Simulation summary

monoclinic Zn3PCl3 (Pm, #6) was studied in r²SCAN+rVV10 shifted to the HSE06 gap, where its long-wavelength refractive index equals 2.03, its ε∞ equals 4.12, its refractive index n (λ = 589 nm) equals 2.10, its double refraction at long wavelengths equals 0.039, its double refraction for 589 nm light equals 0.048 and its threshold energy for direct absorption of 1 per micrometer equals 3.60 eV. hexagonal MnRhSn (P6_3/mmc, #194) was studied in DFT-r2SCAN, where its Mn magnetic moment equals 4.03 μ_B, its Rh magnetic moment equals 0.17 μ_B and its Sn magnetic moment equals -0.06 μ_B. Within r²SCAN+U, MnSc2TeO8 (Cmmm) is found to have a hole eff. mass (b direction) of 1.9 m0, a m*h,a of 2.0 m0 and a c-axis hole effective mass of 2.4 m0. Within DFT-r2SCAN, rhombohedral CaCo2Si (R-3m, #166) is found to have an ε2^inter(0.5 eV) of 18, an ε2^inter(0.75 eV) of 13, an ε2^inter(1 eV) of 10, an ε2^inter(1.25 eV) of 14, an ε2^inter(1.5 eV) of 13 and an ε2^inter(2 eV) of 15. monoclinic Zr2Pd3Pt4 (C2/m, #12) was studied in DFT-r2SCAN, where its Bader partial charge averaged over Zr sites equals 1.90 e, its Bader partial charge averaged over Pd sites equals -0.33 e and its Bader partial charge averaged over Pt sites equals -0.70 e. Cr4GeSe8 (R-3m) was studied in DFT-r2SCAN, where its magnetic moment equals 0.79 μB/atom. monoclinic C16H14CoN8 (P2_1/c, #14) was studied in r²SCAN+rVV10, where its electron effective mass equals 4.80 m0. trigonal NaPbCrCl6 (P-31c, #163) was studied in r²SCAN+U+rVV10 shifted to the HSE06 gap, where its long-wavelength refractive index equals 1.91, its ε∞ equals 3.67, its refractive index n (λ = 589 nm) equals 1.97, its double refraction at long wavelengths equals 0.066, its double refraction for 589 nm light equals 0.074 and its Abbe number (νd) equals 20.